DFT results

Crystal & Symmetry & System & Theory & Remark & Result \\
\hline
AlO$_3$Sc perovskite & Pnma & (1 2 1) surface plane & G0W0 from r2SCAN, with the vacuum from r2SCAN & - & G0W0 electron affinity of the most stable surface 1.30 eV; ionisation potential of the most stable crystal face from one-shot GW 8.98 eV \\
BaSr2O3 & P-3m1 & (10-12) surface & band alignment in G0W0 (on r2SCAN's bands) & - & G0W0 electron affinity of the most stable surface 0.31 eV \\
spinel CdGa2O4 & Fd-3m & (100) surface & G0W0 from r2SCAN, with the vacuum from r2SCAN & - & G0W0 electron affinity of the most stable surface 4.39 eV; ionisation potential of the most stable crystal face from one-shot GW 8.20 eV \\
calcium lutetium oxide CaLu$_2$O$_4$ & Pnma & (0 0 1) surface plane & G0W0 from r2SCAN, with the vacuum from r2SCAN & - & G0W0 electron affinity of the most stable surface 1.07 eV; ionisation potential of the most stable crystal face from one-shot GW 7.23 eV \\
AsMg$_2$P$_3$Sn$_2$ & C2 & (1 1 $\bar{1}$) surface plane & band alignment in G0W0 (on r2SCAN's bands) & about 0.7 eV less on a face of like energy & G0W0 electron affinity of the most stable surface 4.13 eV \\
BaCa2MgSi2O8 & P-3 & (0001) surface & G0W0 from r2SCAN, with the vacuum from r2SCAN & about 1.7 eV less on a face of like energy & G0W0 electron affinity of the most stable surface -0.32 eV; ionisation potential of the most stable crystal face from one-shot GW 7.80 eV \\
orthorhombic CaZrO3 & Pnma & (010) surface & G0W0 from r2SCAN, with the vacuum from r2SCAN & from the mean of two faces 1.3 eV apart; about 1.2 eV more on a face of like energy & G0W0 electron affinity of the most stable surface 0.55 eV \\
C$_2$Ca$_{11}$N$_{10}$ & P4$_2$/mnm & (0 0 1) surface plane & G0W0 from r2SCAN, with the vacuum from r2SCAN & about 0.7 eV more on a face of like energy; a learned potential puts a cut that couldn't be used 0.33 J/m² lower & G0W0 electron affinity of the most stable surface 1.58 eV; ionisation potential of the most stable crystal face from one-shot GW 3.55 eV \\
orthorhombic BaGeO$_3$ & - & (0 0 1) surface plane & G0W0 from r2SCAN, with the vacuum from r2SCAN & - & G0W0 electron affinity of the most stable surface 0.89 eV; ionisation potential of the most stable crystal face from one-shot GW 7.36 eV \\
O$_8$SiZr$_3$ & I$\bar{4}$2m & (0 0 1) surface plane & G0W0 from r2SCAN, with the vacuum from r2SCAN & about 0.4 eV less on a face of like energy & G0W0 electron affinity of the most stable surface 2.90 eV; ionisation potential of the most stable crystal face from one-shot GW 9.05 eV \\
In2Si2O7 & C2/m & (110) surface & G0W0 from r2SCAN, with the vacuum from r2SCAN & - & G0W0 electron affinity of the most stable surface 3.73 eV; ionisation potential of the most stable crystal face from one-shot GW 9.44 eV \\
zircon-type HfO$_4$Si & - & (1 0 0) surface plane & band alignment in G0W0 (on r2SCAN's bands) & - & G0W0 electron affinity of the most stable surface 1.60 eV \\
CaO$_3$Si & P2$_1$2$_1$2$_1$ & (0 0 1) surface plane & G0W0 from r2SCAN, with the vacuum from r2SCAN & - & G0W0 electron affinity of the most stable surface 0.46 eV; ionisation potential of the most stable crystal face from one-shot GW 8.54 eV \\
BaZn2O3 & Immm & (011) surface & G0W0 from r2SCAN, with the vacuum from r2SCAN & about 1.4 eV more on a face of like energy & G0W0 electron affinity of the most stable surface 0.80 eV; ionisation potential of the most stable crystal face from one-shot GW 4.28 eV \\
scandium indium nitride ScInN$_2$ & Pmma & (1 0 0) surface plane & G0W0 from r2SCAN, with the vacuum from r2SCAN & - & G0W0 electron affinity of the most stable surface 3.25 eV; ionisation potential of the most stable crystal face from one-shot GW 5.12 eV \\
thulium titanium oxide Tm$_2$Ti$_2$O$_7$ & Fd$\bar{3}$m & (1 1 0) surface plane & G0W0 from r2SCAN, with the vacuum from r2SCAN & 4f levels left out & G0W0 electron affinity of the most stable surface 2.60 eV; ionisation potential of the most stable crystal face from one-shot GW 7.28 eV \\